Computed values

HSE06 gives La on Hf's site next to interstitial Cu in monoclinic HfO2 (P21/c) (net spin 1 μB at charge -1 and 0 μB at charge -2) (remark: one charge is never the lowest (negative U); such energies were too low in their lab check) a vertical photoionization energy (electron release from charge -2) of 1.90 eV.
HSE06 predicts that In on Al's site in alpha-Al2O3 (R-3c) (net spin 1 μB at charge -1 and 0 μB at charge -2) (remark: one charge is never the lowest (negative U); such energies were too low in their lab check) has a vertical photoionization energy (electron release from charge -2) of 2.20 eV and a vertical emission energy if radiative (hole capture at charge -2) of 5.91 eV.
r2SCAN predicts that In-site Tc (Tc_In) in c-In2O3 (on the In site with 6 O neighbours at a mean 2.19 Å, net spin 1 μB at charge +3 and 2 μB at charge +2) (remark: the host also self-traps holes; such energies were too low in their lab check) has a vertical photoionization energy (hole release from charge +3) of 1.15 eV.
r2SCAN gives Si-site Ir (Ir_Si) in 3C-SiC (F-43m) (net spin 0 μB at charge +1 and 1 μB at charge 0) (remark: such energies were too low in their lab check) a vertical photoionization energy (electron release from charge 0) of 0.46 eV and a vertical emission energy if radiative (hole capture at charge 0) of 1.26 eV.
HISS predicts that Y-site Zr (Zr_Y) in cubic Y2O3 (on the Y site with 6 O neighbours at a mean 2.28 Å, net spin 1 μB at charge 0 and 0 μB at charge -1, in a metastable form at charge -1) (remark: a lower electronic state was found; such values missed their lab check) has a vertical photoionization energy (electron release from charge -1) of 1.38 eV.
HSE06 gives N-site P neighboring the Ga vacancy (P_N–V_Ga) in alpha-GaN (net spin 0 μB at charge -1 and 1 μB at charge -2) (remark: the same atoms are lower as another defect; a lower electronic state was found; such energies were too low in their lab check) a vertical photoionization energy (electron release from charge -2) of 1.56 eV and a vertical emission energy if radiative (hole capture at charge -2) of 1.65 eV.
HSE06 predicts that Si-site Al neighboring a H interstitial (Al_Si–H_i) in alpha-quartz SiO2 (P3221) (net spin 1 μB at charge -1 and 0 μB at charge -2) (remark: one charge is never the lowest (negative U); the pair isn't bound at some charges; such energies were too low in their lab check) has a vertical photoionization energy (electron release from charge -2) of 4.50 eV and a vertical emission energy if radiative (hole capture at charge -2) of 3.33 eV.
HISS predicts that O-site Se (Se_O) in β-Ga2O3 (C2/m) (on the O site with 3 Ga neighbours at a mean 1.91 Å, net spin 0 μB at charge +2 and 1 μB at charge +1) (remark: a lower electronic state was found; one charge is never the lowest (negative U); the host also self-traps holes; such values missed their lab check) has a vertical photoionization energy (hole release from charge +2) of 5.10 eV.
HISS predicts that O-site F (F_O) in hexagonal La2O3 (P-3m1) (on the O site with 6 La neighbours at a mean 2.73 Å, net spin 1 μB at charge 0 and 0 μB at charge -1, in a metastable form at charge -1) (remark: such values missed their lab check) has a vertical photoionization energy (electron release from charge -1) of 0.93 eV.
HSE06 predicts that a vacancy of P in zinc-blende GaP (F-43m) (net spin 0 μB at charge -1 and 1 μB at charge -2) (remark: one charge is never the lowest (negative U); such energies were too low in their lab check) has a vertical photoionization energy (electron release from charge -2) of 0.47 eV and a vertical emission energy if radiative (hole capture at charge -2) of 1.78 eV.
HSE06 gives Al-site Ge neighboring the N vacancy (Ge_Al–V_N) in wurtzite AlN (P63mc) (net spin 0 μB at charge -2 and 1 μB at charge -3) (remark: such energies were too low in their lab check) a vertical photoionization energy (electron release from charge -3) of 1.62 eV and a vertical emission energy if radiative (hole capture at charge -3) of 3.98 eV.